Calculations on the reaction CH3* + H* → CH4(g) (recombinative desorption) at the two atoms of one dimer (Ge-CH3 and Sn-H) on Cl-terminated Ge(001)-(2×1) except at the reaction site (2.56 nm² cell) with HSE06-D3(BJ)//r2SCAN+rVV10 with a ωB97M-V cluster correction (remark: r2SCAN+rVV10 missed its lab check on barriers; the surface rearranged as it relaxed) yield an activation barrier of 2.17 eV and a reverse barrier (from the adsorbed products) of 1.65 eV.
Calculations on a Ga atom (bonded to 4 O; 3.86 Å from the defect) at interstitial H (charge -1; as H on metal; nearest metals Zn at 1.7 Å, Ga at 1.8 Å, Zn at 3.1 Å, Zn at 3.2 Å and Ga at 3.2 Å) in amorphous oxide of Ga and Zn in the atomic ratio 1:1 with r²SCAN (remark: not checked against measurements; a learned potential made the glass; usually not the lowest form at this charge; without the cell's charged background, about 0.2 eV higher per unit of positive charge; with the core hole its sign may differ) yield an initial-state Ga 1s binding-energy shift (relative to its element's mean in the defect-free film) of -0.45 eV and an initial-state Ga 1s binding-energy shift (relative to the same atom without the defect) of -0.06 eV.
With r²SCAN, we obtain for Al on Zn's site next to Cu on Zn's site in wurtzite ZnO in P63mc (charge +1, Cs symmetry, local vibrational mode: the highest of 7, mainly a stretch of O-Al) (remark: its lab check passed, but had no case like this) a harmonic wavenumber of 716 cm-1 and a harmonic wavenumber (¹⁸O in place of ¹⁶O at an O 1.77 Å from the defect's Al) of 696 cm-1.
Calculations on the cleavage of CCO* into C2* and O* on Al/Cu-terminated η2-CuAl(001) (setting with b shortest and a longest) with r2SCAN+rVV10//rev-vdW-DF2 (remark: the same calculation in rev-vdW-DF2 missed its lab check; the surface itself rearranges) yield an activation barrier from the adsorbed reactant of 0.90 eV.
With GGA-PBEsol, we obtain for the band of the antisymmetric Hf-O stretch of OH bonded to two Hf (mixed with the bend of OH bonded to two Hf; symmetric Hf-O stretch of OH bonded to two Hf; 2 modes per cell) at the reacting site after the step O-H* + O-HfCl3* → (O)2HfCl2* + HCl (earlier: HfCl4 binds at O-H and loses Cl as HCl) on amorphous HfO2 with 6.7 OH per nm² (1.2 nm² cell) (remark: one small patch, and a learned potential made the glass; the product may have lower forms) a mean length of the stretching bonds of 2.117 Å.
Calculations on gaseous CoCp(CO)(OH2) (name: aqua(carbonyl)(cyclopentadienyl)cobalt) with binary-encounter-Bethe (BEB) theory on Hartree-Fock orbitals with an ωB97M-V threshold (remark: not checked against measurements; its ionization threshold is unsure; a ground state's spin is unsure) yield a total electron-impact ionization cross section at 50 eV of 17.0 Å², a total electron-impact ionization cross section at 70 eV of 18.4 Å², a total electron-impact ionization cross section at 100 eV of 18.4 Å², a total electron-impact ionization cross section at 200 eV of 15.4 Å², a total electron-impact ionization cross section at 500 eV of 9.52 Å² and a total electron-impact ionization cross section at 1000 eV of 5.92 Å².
With CCSD(T) with measured sublimation enthalpies and rev-vdW-DF2's formation energy of the solid, we obtain for the reaction 5 MoCl5(g) + 3 SiCl4(g) + 37/2 H2(g) → Mo5Si3(s) + 37 HCl(g) a reaction enthalpy at 298 K of 0.46 eV.
With rev-vdW-DF2, we obtain for the reaction Ni(CH2CHCH2)(Cp)* → Ni(cyclo[CCHCHCHCH])(CH2CHCH2)* + H* on Ni-terminated δ-Ni2Si(100) (axes b < a < c) precovered with 3.8 Cl per nm² (1.05 nm² cell) (remark: the layer rearranges into a higher form than its reference, and a lower one may exist) a C-H distance in the transition state (breaking bond) of 1.88 Å, a magnitude of the transition state's imaginary frequency (rigid slab) of 444 cm-1, a net Bader charge on the adsorbate in the transition state of -0.44 e and a zero-point correction to the forward barrier of -0.15 eV.
Calculations on the reaction SiH4* → SiH3* + H* on Si-terminated MnP-type RhSi(011) (axes b < a < c) precovered with 4.4 PF3 per nm² (1.58 nm² cell) with harmonic transition-state theory on RPBE//rev-vdW-DF2 (remark: an adsorbed state may be short-lived; it may split as it lands; no saddle was found on the path; the reactant is unbound in this method, so this means little) yield a log10 of the forward rate constant in s⁻¹ (200 °C) of 5.9, a log10 of the forward rate constant in s⁻¹ (300 °C) of 6.9 and a log10 of the forward rate constant in s⁻¹ (400 °C) of 7.7.
Calculations on a Si-on-In substitution paired with a P vacancy defect (Si(In)–Vac(P)) in zinc-blende InP (charge 0, Cs symmetry, local vibrational mode: the highest of 6) with r²SCAN yield an isotope shift of the harmonic wavenumber (³⁰Si in place of ²⁸Si at the defect's Si) of -4.9 cm-1.
With harmonic transition-state theory on rev-vdW-DF2, we obtain for the reaction Mo(CH2CHCH2)Cp(CO)2* + H* → Mo(CH2CHCH2)(CO)2* + CpH* on Mo(110) precovered with 11.4 H per nm² (1.75 nm² cell) (remark: this method missed its lab check on clean surfaces' barriers; an adsorbed state may be short-lived; the barrier may be too high, as the path starts above the reactants' lowest state; only an estimate, as no saddle converged; may be too fast, as any rise to the separated fragments isn't counted) a log10 of the forward rate constant in s⁻¹ (200 °C, per site at unit coverages) of -17.8, a log10 of the forward rate constant in s⁻¹ (300 °C, per site at unit coverages) of -12.1 and a log10 of the forward rate constant in s⁻¹ (400 °C, per site at unit coverages) of -8.1.
With HSE06+rVV10 on r2SCAN+rVV10 geometries, we obtain for Zr adatom on suspended single-layer 1H-MoS₂ with a single Re_Mo substitution (remark: not checked against measurements) a barrier to pass through the sheet from where it lands of 1.47 eV.
Calculations on a Pca2_1 Hf₀.₅Zr₀.₅O₂ (101) slab in vacuum (8 cation layers) (polar axis c, Hf and Zr in alternate planes, with 3 HF taken up on each face per 37 Å² cell) with r2SCAN+rVV10 (remark: not checked against measurements; the bare film is only metastable; it may have no barrier to the lower form; sensitive to the arrangement of H; only metastable) yield a change in ionisation energy from the bare film (from the bulk band edge, mean of both faces) of 0.57 eV.
Calculations on polar orthorhombic (Pca21) Hf0.5Zr0.5O2 with La on 6.25% of the cation sites and W on 3.12% of the cation sites (stress-free, one quasi-random Zr15Hf14La2WO64 cell) with GGA-PBEsol yield a mean static permittivity (at fixed strain) of 26.7, a static permittivity along the long axis a (at fixed strain) of 23.0, a static permittivity along b (at fixed strain) of 29.9 and a static permittivity along the polar axis c (at fixed strain) of 27.2.
With r²SCAN, we obtain for In at a substitutional site paired with S at a substitutional site (In(Ge)–S(Ge)) in diamond-cubic Ge (at the measured lattice, charge +1, atom: Ge with 3 Ge at 2.45 to 2.47 Å and 1 S at 2.47 Å, 2.5 Å from the defect) a Bader charge of Ge (ground state) of 0.23 e and a change in the Bader charge of Ge (from the perfect crystal) of 0.23 e.
Calculations on a Hf atom (bonded to 4 O, and to 3 O of the surface) of intact adsorbed Hf(OiPr)4 on a-Al₂O₃ (7.2 OH/nm²) (coverage 0.45 per nm²) with HSE06 ΔSCF on r2SCAN+rVV10 geometries (remark: not checked against measurements; one small patch, and a learned potential made the glass; the surface is metastable, as it has a lower form; less sure for a transition metal in a compound) yield a core-level Hf 4f7/2 binding-energy shift (relative to Hf bonded to 4 O in gaseous Hf(OiPr)4) of 0.06 eV.